* KTi2CP [P4mm], -2.25% biaxial strain in the (110) plane, other dimensions held: DFT (PBEsol) strain energy 9.024 meV atom⁻¹, average in-plane stress (tensile positive) -3.137 GPa
* MnFeAs [P-62m], -3% biaxial strain in the (10-10) plane: PET-OMat-S (machine-learned potential) strain energy 15.73 meV atom⁻¹, average in-plane stress (tensile positive) -6.848 GPa
* SnGe2Te3 [P-3m1], -1% biaxial strain in the (0001) plane: DFT (PBEsol) strain energy 1.683 meV atom⁻¹, average in-plane stress (tensile positive) -0.938 GPa
* LiH [Fm-3m], +3% uniaxial strain along [110], other dimensions held: DFT (r2SCAN) strain energy 2.121 meV atom⁻¹, uniaxial stress (+ tensile, − compressive) 2.741 GPa
* CdZnHg2Te4 [P-42m], +1% uniaxial strain along [001]: DFT (PBEsol) strain energy 0.246 meV atom⁻¹, uniaxial stress (+ tensile, − compressive) 0.279 GPa
* 6H-silicon carbide, -1.6% biaxial strain in the (0001) plane: PET-OMAD-S (machine-learned potential) strain energy 9.766 meV atom⁻¹, average in-plane stress (tensile positive) -9.679 GPa
* ordered Zr0.5Ti0.5O2 [P2/c], +2% biaxial strain in the (010) plane, other dimensions held: DFT (PBE) strain energy 11.64 meV atom⁻¹, average in-plane stress (tensile positive) 6.826 GPa
* hexagonal lanthanum(III) chloride, -2.4% biaxial strain in the (0001) plane, other dimensions held: DFT (PBE) strain energy 6.689 meV atom⁻¹, average in-plane stress (tensile positive) -1.730 GPa
* GaAl2As3 [P3m1], -2% biaxial strain in the (11-20) plane: DFT (PBEsol) strain energy 8.676 meV atom⁻¹, average in-plane stress (tensile positive) -3.046 GPa
* Sb2SeTe2, isolated sheet, -1% biaxial strain in its plane: DFT (PBEsol) strain energy 1.922 meV atom⁻¹, average in-plane stress (tensile positive) -0.875 N/m
* ordered Cd0.5Zn0.5S [R3m], -2% biaxial strain in the (0001) plane: AM05 strain energy 6.711 meV atom⁻¹, average in-plane stress (tensile positive) -2.399 GPa
* HfZrTi2S8 [P3m1], +3% biaxial strain in the (0001) plane: optB88-vdW strain energy 18.36 meV atom⁻¹, average in-plane stress (tensile positive) 4.452 GPa
* TiO2 [P6222], +2% biaxial strain in the (10-10) plane: DFT (PBE) strain energy 4.257 meV atom⁻¹, average in-plane stress (tensile positive) 1.794 GPa
* ordered Ge0.5Si0.5O2 [Cmmm], +1% uniaxial strain along [001]: DFT (PBEsol) strain energy 1.286 meV atom⁻¹, uniaxial stress (+ tensile, − compressive) 4.860 GPa
* Mn3Sn [I4/mmm], +3.6% biaxial strain in the (001) plane, other dimensions held: CHGNet 0.3.0 (machine-learned potential) strain energy 9.776 meV atom⁻¹, average in-plane stress (tensile positive) 4.647 GPa
* Fe2Pt3Pd3 [P4mm], +1.6% biaxial strain in the (001) plane: EAM (force field) strain energy 4.558 meV atom⁻¹, average in-plane stress (tensile positive) 3.191 GPa
* TiPt3Si3Ge [Pm], -1% uniaxial strain along [010]: MACE-MPA-0 (machine-learned potential) strain energy 0.337 meV atom⁻¹, uniaxial stress (+ tensile, − compressive) -0.679 GPa
* ordered In0.75Ga0.25P [P-43m], -3% uniaxial strain along [111], other dimensions held: DFT (PBEsol) strain energy 9.460 meV atom⁻¹, uniaxial stress (+ tensile, − compressive) -4.200 GPa
* ordered Hf0.75Zr0.25O2 [Amm2], -0.8% biaxial strain in the (001) plane: MACE-MPA-0+D3(BJ) (machine-learned potential) strain energy 2.609 meV atom⁻¹, average in-plane stress (tensile positive) -4.764 GPa
* Cd3ZnS2Se2 [R3m], +3% biaxial strain in the (11-20) plane, other dimensions held: Stillinger-Weber (force field) strain energy 20.11 meV atom⁻¹, average in-plane stress (tensile positive) 4.024 GPa
* orthorhombic SiS2 [Ibam], +1.6% biaxial strain in the (001) plane: SevenNet-0+D3(BJ) (machine-learned potential) strain energy 0.976 meV atom⁻¹, average in-plane stress (tensile positive) 0.385 GPa
* MoSiC2 [P3m1], +1.6% biaxial strain in the (10-10) plane: PET-OMat-S (machine-learned potential) strain energy 6.753 meV atom⁻¹, average in-plane stress (tensile positive) 5.772 GPa
* GdAlO3 [R-3c], +3% uniaxial strain along [1-100], other dimensions held: rigid-ion Morse (force field) (remark: doubtful: the cells may differ in a second way, such as a distortion that only some of them made, so their differences needn't come from the stated change) strain energy 5.650 meV atom⁻¹, uniaxial stress (+ tensile, − compressive) 8.002 GPa
* KLaTi2O6 [Amm2], +1% uniaxial strain along [100]: DFT (PBEsol) strain energy 0.939 meV atom⁻¹, uniaxial stress (+ tensile, − compressive) 2.655 GPa
* Si4GeC2Sn [Pm], +4.5% biaxial strain in the (100) plane, other dimensions held: SevenNet-0 (machine-learned potential) strain energy 33.71 meV atom⁻¹, average in-plane stress (tensile positive) 6.628 GPa
* SnSiO4 [C2], +1.6% uniaxial strain along [010]: SevenNet-0 (machine-learned potential) strain energy 0.502 meV atom⁻¹, uniaxial stress (+ tensile, − compressive) 0.517 GPa
* NaBa4Bi3O [I4/mcm], +2% uniaxial strain along [001]: MACE-MPA-0 (machine-learned potential) strain energy 1.671 meV atom⁻¹, uniaxial stress (+ tensile, − compressive) 0.756 GPa
* rock-salt BaTe [Fm-3m], +2.4% uniaxial strain along [001]: DFT (r2SCAN) strain energy 5.059 meV atom⁻¹, uniaxial stress (+ tensile, − compressive) 1.453 GPa
* ordered GaTe0.25Se0.75 [P-3m1], +4.5% shear strain between [11-20] and [0001]: r²SCAN+D3(BJ) strain energy 1.373 meV atom⁻¹, shearing stress 0.347 GPa
* carbon, isolated sheet, -1% uniaxial strain in its plane, at right angles to a shortest lattice vector: PET-MAD-S 1.6 (machine-learned potential) strain energy 2.458 meV atom⁻¹, uniaxial stress as force per unit width (positive for tension) -3.038 N/m
* Sr2HfTiO6 [Amm2], +3% biaxial strain in the (100) plane: DFT (r2SCAN) strain energy 17.80 meV atom⁻¹, average in-plane stress (tensile positive) 6.620 GPa
* CdHgZn2S4 [P3m1], +1% biaxial strain in the (0001) plane: Stillinger-Weber (force field) strain energy 2.005 meV atom⁻¹, average in-plane stress (tensile positive) 1.421 GPa